{"compound": "β-ZrF₄ (100) surface", "system": "ligand transfer F* + Al(CH3)2(OCH3) → OCH3* + AlF(CH3)2, which hands OCH3 to a top Zr atom (originally bonded to 6 F), lateral cell area of 1.54 nm²", "method": "HSE06-D3(BJ)//r2SCAN+rVV10", "remark": "not checked against measurements", "energy of the most strongly bound state found (relative to the separated reactants) [eV]": -2.68, "reaction energy (from the most strongly bound state found to the separated products) [eV]": 2.00}